Computed values

grain-boundary P in fcc Cu (Σ27 symmetric tilt, (115) plane, [1-10] axis), area per solute atom of 1.00 nm² | DFT-r2SCAN (remark: this method missed its lab check) | segregation energy at the preferred site with respect to the substitutional position in bulk Cu (negative = exothermic): -0.28 eV